First-principles data

Q: What does DFT (LDA) give for L10 NiCu (-0.5% uniaxial strain along [110]) (remark: doubtful)?
A: The density of states within about 0.2 eV of the Fermi energy is 1.080 states/eV per atom.

Task: estimate the DFT (LDA) result for Sr2ZrRuO6 (P4/mmm, #123).
Answer: density of states within about 0.2 eV of the Fermi energy 0.450 states/eV per atom and max. atomic spin moment ms 0.000 Bohr magnetons

Q: What does DFT (PBEsol) give for ordered PtGe0.5Si0.5 (P21/m, #11) (+1% biaxial strain in the (001) plane)?
A: The density of states within about 0.2 eV of the Fermi energy is 0.250 states/eV per atom, the strain energy is 2.219 meV/atom and the average in-plane stress (σxx + σyy)/2 (tensile > 0) is 2.521 GPa.

Task: estimate the DFT (r2SCAN) result for RhCuAl2 (P4/mmm) (+2% biaxial strain in the (001) plane).
Answer: density of states within about 0.2 eV of the Fermi energy 0.325 states/eV per atom, avg. Fermi velocity vF 6.529 10⁵ m/s, strain energy 6.488 meV/atom and average in-plane stress (σxx + σyy)/2 (tensile > 0) 4.010 GPa

Q: What does DFT (r2SCAN) give for Ti2S3Se (P3m1) (on the lattice of Mo2S3Se)?
A: The density of states within about 0.2 eV of the Fermi energy is 0.269 states/eV per atom.

Task: estimate the DFT (PBE) result for RuCoPtSi6 (Imm2, #44) (-1% biaxial strain in the (100) plane).
Answer: density of states within about 0.2 eV of the Fermi energy 0.350 states/eV per atom, strain energy 1.776 meV/atom and average in-plane stress (σxx + σyy)/2 (tensile > 0) -1.914 GPa

Q: What does DFT (r2SCAN) give for Fe2CoPd2Ni (Amm2)?
A: The density of states within about 0.2 eV of the Fermi energy is 0.655 states/eV per atom, the spin polarization ratio near the Fermi energy is -56.36 % and the max. atomic spin moment ms is 3.216 Bohr magnetons.

Task: estimate the DFT (LDA) result for ordered Ta0.4Nb0.6As (R-3m, #166).
Answer: density of states within about 0.2 eV of the Fermi energy 0.804 states/eV per atom

Q: What does DFT (PBE) give for MnCoPdNi (Pmm2, #25) (-1% biaxial strain in the (010) plane)?
A: The density of states within about 0.2 eV of the Fermi energy is 0.712 states/eV per atom, the avg. Fermi velocity vF is 3.155 10⁵ m/s, the spin polarization ratio near the Fermi energy is -55.53 %, the max. atomic spin moment ms is 3.587 Bohr magnetons, the strain energy is 0.895 meV/atom and the average in-plane stress (σxx + σyy)/2 (tensile > 0) is -1.794 GPa.

Task: estimate the DFT (PBEsol) result for ordered Zr0.5Ti0.5N (P4/mmm, #123) (-2.4% biaxial strain in the (001) plane, other dimensions held).
Answer: density of states within about 0.2 eV of the Fermi energy 0.382 states/eV per atom, avg. Fermi velocity vF 7.746 10⁵ m/s, strain energy 30.66 meV/atom and average in-plane stress (σxx + σyy)/2 (tensile > 0) -20.13 GPa

Task: estimate the PW91 result for CaZn2AsBi (P3m1, #156).
Answer: density of states within about 0.2 eV of the Fermi energy 0.074 states/eV per atom

Q: What does DFT (r2SCAN) give for AgGaTe2 (C2/m, #12)?
A: The density of states within about 0.2 eV of the Fermi energy is 0.496 states/eV per atom and the avg. Fermi velocity vF is 6.375 10⁵ m/s.